Calculated properties

When InAsO4 (phase not stated) is measured, the formation enthalpy is -233.8 kcal/mol (298 K). We ran r2SCAN+rVV10 on indium orthoarsenate (InAsO4) [Cmcm, orthorhombic] and found that its ΔE_f is -1.64 eV per atom.
When WFe2ScN [P4/mmm] is calculated with PET-OMat-S (machine-learned potential), the compression modulus is 121 GPa.
Experimentally, ZnSe (F-43m) has a formation enthalpy of -39.9 kcal/mol. We ran PET-OMAD-S (machine-learned potential) on zinc monoselenide (ZnSe) [P63/mmc, hexagonal] and found that its ΔE_f is -0.40 eV per atom.
We ran DFT (PBEsol) on RuNi2AgAl4 [P4/mmm, tetragonal] and found that its DOS within ~0.2 eV of E_F is 0.477 states/eV per atom, its G_Hill is 53.10 GPa, its modulus of elasticity (Hill average) is 143.9 GPa, its C11 is 274.0 GPa, its C12 is 73.40 GPa and its C13 is 150.7 GPa.
We ran DFT (PBEsol) on Hg6S5Se [C2/m, monoclinic] (remark: without LO-TO splitting) and found that its maximum zone-center phonon frequency (no LO-TO splitting) is 230 cm-1.
In the lab, GaAs (F-43m) shows a thermal conductivity of 0.46 W/(cm K), or 46 W/(m K) (300 K). When zinc-blende GaAs [F-43m] is calculated with PET-OMat-S (machine-learned potential), the Tr(κ_L)/3 at 300 K is 31.08 W/(m K) and the average lattice thermal conductivity of the isotopically pure crystal at 300 K is 31.69 W/(m K).
We ran DFT (PBEsol) on Ta2MoLi [P4/mmm, tetragonal] and found that its DOS within ~0.2 eV of E_F is 0.798 states/eV per atom, its ⟨v_F⟩ is 3.734 10⁵ m/s, its G_Hill is 63.76 GPa, its modulus of elasticity (Hill average) is 167.6 GPa, its C11 is 272.1 GPa and its C12 is 125.9 GPa.
When Ba4SbSe2Br [I4/mmm] is calculated with optB88-vdW (remark: doubtful), the m_e* is 0.36 mₑ.